Calculated properties

Q: What does PET-OMat-S (machine-learned potential) give for high-temperature clinoenstatite (magnesium metasilicate) [C2/c, No. 15] (2.5 GPa)?
A: The enthalpy with the Cm phase taken as zero is -327.5 meV per atom.